compound; case; method; calculated band gap [eV]; measured
ferroelectric orthorhombic zirconium(IV) oxide; (010) plane strained biaxially by +1.5%; DFT-HSE06; 5.51; unstrained ZrO2 (phase not stated): band gap = 5.8 eV